Computed values

- Ti$_5$P$_3$ (P6$_3$/mcm, hexagonal), neutral Ti$_\text{P}$ center, 32-atom cell: HSEsol electronic density of states near the Fermi level (within about 0.4 eV) 0.560 states/eV per atom
- BaMnP2Se8 (P-3), (10-10) surface, 15.8 Å film: r²SCAN electron affinity (EA) 5.75 eV
- HfZrC (P3m1, trigonal), N$_\text{C}$ center, 1 in 9: vdW-DF2 electronic density of states near the Fermi level (within about 0.4 eV) 0.808 states/eV per atom
- Co2Hf3Ge4 (C2/m), (010) surface, 7.9 Å film: r²SCAN electronic density of states near the Fermi level (within about 0.2 eV) 0.454 states/eV per atom, spin polarization near the Fermi level -13.39 %, largest local magnetic moment (spin contribution) 1.400 μ_B
- MgV$_4$S$_8$ (F$\bar{4}$3m, cubic), P$_\text{S}$ center (4-fold site), 1 in 32: r2SCAN+rVV10 net μ$_{spin}$ per cell 23 μ_B, largest local magnetic moment (spin contribution) 1.506 μ_B
- MnAsS$_4$ (C2/m, monoclinic): PBEsol+DMFT max. long-lived d moment (PM state) 2.419 μ_B, max. d-shell μ$_{inst}$ 2.812 μ_B
- InNiO$_3$(100) slab (Pnma, orthorhombic), 10.6 Å film: r2SCAN+rVV10 surface energy 1.77 J/m2
- CaAg2Sn (Pmmn), Hf substituting for Ca, 1 in 8: N12 (remark: doubtful: it includes the strain energy of another functional's geometry) substitutional energy 1.05 eV
- Cd2Ta2O7 (C2/m): HSE06+BSE exciton binding energy (lowest direct state) 0.650 eV, lowest dipole-allowed exciton energy 4.403 eV, optical reflectivity at a wavelength of 589 nm 12.15 %, index of refraction n for 589 nm light 2.071
- Y3Ge5 (P-62c): r²SCAN lattice constant a 6.902 Å, length of lattice vector c 8.334 Å
- Zr$_2$NiCu(001) slab (P2$_1$/m, monoclinic), 11.9 Å film: vdW-DF3-opt1 (remark: doubtful: it includes the strain energy of another functional's geometry) surface energy 2.19 J/m2
- Sc$_4$FeAl$_3$ (P4/mmm, tetragonal): SCAN+rVV10 electronic density of states near the Fermi level (within about 0.2 eV) 0.298 states/eV per atom